Calculated properties

Task: estimate the r2SCAN result for hexagonal Ti$_{2}$CSe [P6$_{3}$/mmc].
Answer: Ti 3d contribution to N(E$_{F}$) in states per eV per Ti atom 0.51, C 2p contribution to N(E$_{F}$) in states per eV per C atom 0.025 and Se 4p contribution to N(E$_{F}$) in states per eV per Se atom 0.036

Task: estimate the r2SCAN result for trigonal ZrAgB [P$\bar{3}$m1].
Answer: Zr 4d contribution to N(E$_{F}$) in states per eV per Zr atom 0.70, Ag 4d contribution to N(E$_{F}$) in states per eV per Ag atom 0.035 and B 2p contribution to N(E$_{F}$) in states per eV per B atom 0.074

Q: What does r2SCAN give for Li15Pd4 [I-43d]?
A: The Pd 4d contribution to N(E$_{F}$) in states per eV per Pd atom is 0.097.

Task: estimate the r2SCAN result for NbAl [P21/m].
Answer: Nb 4d contribution to N(E$_{F}$) in states per eV per Nb atom 0.75 and Al 3p contribution to N(E$_{F}$) in states per eV per Al atom 0.17

Task: estimate the r2SCAN result for orthorhombic ScZnGa$_{4}$ [Immm].
Answer: Sc 3d contribution to N(E$_{F}$) in states per eV per Sc atom 0.51, Zn 3d contribution to N(E$_{F}$) in states per eV per Zn atom 0.010, Ga 4s contribution to N(E$_{F}$) in states per eV per Ga atom 0.046 and Ga 4p contribution to N(E$_{F}$) in states per eV per Ga atom 0.21

Q: What does r2SCAN give for hexagonal Mg$_{2}$PtSi [P6$_{3}$/mmc]?
A: The Pt 5d contribution to N(E$_{F}$) in states per eV per Pt atom is 0.13 and the Si 3p contribution to N(E$_{F}$) in states per eV per Si atom is 0.36.

Task: estimate the r2SCAN result for monoclinic Sr$_{3}$Ni$_{4}$Al$_{2}$ [C2/m].
Answer: Sr 4d contribution to N(E$_{F}$) in states per eV per Sr atom 0.38, Ni 3d contribution to N(E$_{F}$) in states per eV per Ni atom 0.48 and Al 3p contribution to N(E$_{F}$) in states per eV per Al atom 0.63

Task: estimate the r2SCAN result for monoclinic CuAuSe$_{4}$ [P2/c].
Answer: Cu 3d contribution to N(E$_{F}$) in states per eV per Cu atom 0.017, Au 5d contribution to N(E$_{F}$) in states per eV per Au atom 0.010 and Se 4p contribution to N(E$_{F}$) in states per eV per Se atom 0.019

Q: What does r2SCAN give for orthorhombic LaAuGa$_{2}$Al [Imm2]?
A: The La 5d contribution to N(E$_{F}$) in states per eV per La atom is 0.39, the La 4f contribution to N(E$_{F}$) in states per eV per La atom is 0.066, the Au 5d contribution to N(E$_{F}$) in states per eV per Au atom is 0.051, the Ga 4s contribution to N(E$_{F}$) in states per eV per Ga atom is 0.024, the Ga 4p contribution to N(E$_{F}$) in states per eV per Ga atom is 0.16 and the Al 3p contribution to N(E$_{F}$) in states per eV per Al atom is 0.19.

Q: What does r2SCAN+rVV10 give for monoclinic Y$_{4}$GePTe$_{2}$ [P2/m]?
A: The Y 4d contribution to N(E$_{F}$) in states per eV per Y atom is 0.45, the Ge 4s contribution to N(E$_{F}$) in states per eV per Ge atom is 0.002, the Ge 4p contribution to N(E$_{F}$) in states per eV per Ge atom is 0.086, the P 3p contribution to N(E$_{F}$) in states per eV per P atom is 0.046, the Te 5s contribution to N(E$_{F}$) in states per eV per Te atom is 0.002 and the Te 5p contribution to N(E$_{F}$) in states per eV per Te atom is 0.065.

Q: What does r2SCAN give for monoclinic La$_{3}$Pt$_{2}$Al$_{4}$ [C2/m]?
A: The La 5d contribution to N(E$_{F}$) in states per eV per La atom is 1.00, the La 4f contribution to N(E$_{F}$) in states per eV per La atom is 0.092, the Pt 5d contribution to N(E$_{F}$) in states per eV per Pt atom is 0.22 and the Al 3p contribution to N(E$_{F}$) in states per eV per Al atom is 0.59.

Q: What does r2SCAN give for Sc3FeRu4 [P4/mmm]?
A: The Sc 3d contribution to N(E$_{F}$) in states per eV per Sc atom is 0.36, the Fe 3d contribution to N(E$_{F}$) in states per eV per Fe atom is 0.33 and the Ru 4d contribution to N(E$_{F}$) in states per eV per Ru atom is 0.85.

Q: What does r2SCAN give for monoclinic Nb$_{2}$V$_{4}$Zn$_{3}$N$_{3}$ [C2/c]?
A: The Nb 4d contribution to N(E$_{F}$) in states per eV per Nb atom is 0.69, the V 3d contribution to N(E$_{F}$) in states per eV per V atom is 0.93, the Zn 3d contribution to N(E$_{F}$) in states per eV per Zn atom is 0.023 and the N 2p contribution to N(E$_{F}$) in states per eV per N atom is 0.095.

Task: estimate the r2SCAN result for rhombohedral Y$_{2}$Hf$_{3}$Zn$_{2}$ [R3m].
Answer: Y 4d contribution to N(E$_{F}$) in states per eV per Y atom 0.65, Hf 5d contribution to N(E$_{F}$) in states per eV per Hf atom 0.55 and Zn 3d contribution to N(E$_{F}$) in states per eV per Zn atom 0.012

Task: estimate the r2SCAN result for cubic Fe$_{7}$Ir [Im$\bar{3}$m].
Answer: Fe 3d contribution to N(E$_{F}$) in states per eV per Fe atom 0.70 and Ir 5d contribution to N(E$_{F}$) in states per eV per Ir atom 0.32

Q: What does r2SCAN give for Zr2MoGa [P4/mmm]?
A: The Zr 4d contribution to N(E$_{F}$) in states per eV per Zr atom is 0.51, the Mo 4d contribution to N(E$_{F}$) in states per eV per Mo atom is 0.49, the Ga 4s contribution to N(E$_{F}$) in states per eV per Ga atom is 0.014 and the Ga 4p contribution to N(E$_{F}$) in states per eV per Ga atom is 0.34.

Q: What does r2SCAN give for cubic MoFe$_{4}$Pt [F$\bar{4}$3m]?
A: The Mo 4d contribution to N(E$_{F}$) in states per eV per Mo atom is 0.71, the Fe 3d contribution to N(E$_{F}$) in states per eV per Fe atom is 0.55 and the Pt 5d contribution to N(E$_{F}$) in states per eV per Pt atom is 0.20.

Task: estimate the r2SCAN result for D022 HfAl$_{3}$.
Answer: Hf 5d contribution to N(E$_{F}$) in states per eV per Hf atom 0.67 and Al 3p contribution to N(E$_{F}$) in states per eV per Al atom 0.13

Task: estimate the r2SCAN result for La3Rh4Al7 [C2/m].
Answer: La 5d contribution to N(E$_{F}$) in states per eV per La atom 0.61, La 4f contribution to N(E$_{F}$) in states per eV per La atom 0.073, Rh 4d contribution to N(E$_{F}$) in states per eV per Rh atom 0.41 and Al 3p contribution to N(E$_{F}$) in states per eV per Al atom 0.38

Task: estimate the r2SCAN+rVV10 result for tetragonal Tl$_{9}$InTe$_{6}$ [I4/m].
Answer: Tl 6s contribution to N(E$_{F}$) in states per eV per Tl atom 0.003, Tl 6p contribution to N(E$_{F}$) in states per eV per Tl atom 0.008, In 5s contribution to N(E$_{F}$) in states per eV per In atom 0.052, In 5p contribution to N(E$_{F}$) in states per eV per In atom 0.002, Te 5s contribution to N(E$_{F}$) in states per eV per Te atom 0.001 and Te 5p contribution to N(E$_{F}$) in states per eV per Te atom 0.015

Task: estimate the r2SCAN result for monoclinic VMo$_{2}$Cr$_{6}$ [C2/m].
Answer: V 3d contribution to N(E$_{F}$) in states per eV per V atom 0.50, Mo 4d contribution to N(E$_{F}$) in states per eV per Mo atom 0.27 and Cr 3d contribution to N(E$_{F}$) in states per eV per Cr atom 0.21

Q: What does r2SCAN give for monoclinic Mg$_{8}$NiRh$_{2}$ [C2/m]?
A: The Ni 3d contribution to N(E$_{F}$) in states per eV per Ni atom is 0.51 and the Rh 4d contribution to N(E$_{F}$) in states per eV per Rh atom is 0.33.

Task: estimate the r2SCAN result for orthorhombic Cs$_{4}$AgAu$_{3}$ [Pmm2].
Answer: Ag 4d contribution to N(E$_{F}$) in states per eV per Ag atom 0.001 and Au 5d contribution to N(E$_{F}$) in states per eV per Au atom 0.001

Q: What does r2SCAN give for hexagonal Zr$_{2}$GeN [P6$_{3}$/mmc]?
A: The Zr 4d contribution to N(E$_{F}$) in states per eV per Zr atom is 0.55, the Ge 4s contribution to N(E$_{F}$) in states per eV per Ge atom is 0.022, the Ge 4p contribution to N(E$_{F}$) in states per eV per Ge atom is 0.30 and the N 2p contribution to N(E$_{F}$) in states per eV per N atom is 0.071.

Q: What does r2SCAN+U give for trigonal SrMnAsO$_{6}$ [P312]?
A: The Sr 4d contribution to N(E$_{F}$) in states per eV per Sr atom is 0.015, the Mn 3d contribution to N(E$_{F}$) in states per eV per Mn atom is 0.25, the As 4s contribution to N(E$_{F}$) in states per eV per As atom is 0.00, the As 4p contribution to N(E$_{F}$) in states per eV per As atom is 0.004 and the O 2p contribution to N(E$_{F}$) in states per eV per O atom is 0.25.

Q: What does r2SCAN give for rhombohedral CaMn$_{4}$S$_{8}$ [R$\bar{3}$m]?
A: The Ca 3d contribution to N(E$_{F}$) in states per eV per Ca atom is 0.079, the Mn 3d contribution to N(E$_{F}$) in states per eV per Mn atom is 0.40 and the S 3p contribution to N(E$_{F}$) in states per eV per S atom is 0.26.

Q: What does r2SCAN give for Fe4TmSi2 [Pnnm, orthorhombic]?
A: The Tm 5d contribution to N(E$_{F}$) in states per eV per Tm atom is 0.41, the Fe 3d contribution to N(E$_{F}$) in states per eV per Fe atom is 0.41 and the Si 3p contribution to N(E$_{F}$) in states per eV per Si atom is 0.29.

Q: What does r2SCAN give for tetragonal TiCuAl$_{2}$ [P4/mmm]?
A: The Ti 3d contribution to N(E$_{F}$) in states per eV per Ti atom is 1.10, the Cu 3d contribution to N(E$_{F}$) in states per eV per Cu atom is 0.13 and the Al 3p contribution to N(E$_{F}$) in states per eV per Al atom is 0.17.

Q: What does r2SCAN give for orthorhombic CaMgAl [Pmmn]?
A: The Ca 3d contribution to N(E$_{F}$) in states per eV per Ca atom is 0.33 and the Al 3p contribution to N(E$_{F}$) in states per eV per Al atom is 0.73.

Task: estimate the r2SCAN result for triclinic Zr$_{13}$Zn$_{2}$ [P$\bar{1}$].
Answer: Zr 4d contribution to N(E$_{F}$) in states per eV per Zr atom 0.81 and Zn 3d contribution to N(E$_{F}$) in states per eV per Zn atom 0.015

Task: estimate the r2SCAN result for monoclinic Zr$_{5}$Fe$_{2}$ [C2/c].
Answer: Zr 4d contribution to N(E$_{F}$) in states per eV per Zr atom 0.91 and Fe 3d contribution to N(E$_{F}$) in states per eV per Fe atom 0.78

Task: estimate the r2SCAN result for monoclinic Sc$_{2}$VC$_{2}$ [C2/c].
Answer: Sc 3d contribution to N(E$_{F}$) in states per eV per Sc atom 0.56, V 3d contribution to N(E$_{F}$) in states per eV per V atom 0.74 and C 2p contribution to N(E$_{F}$) in states per eV per C atom 0.079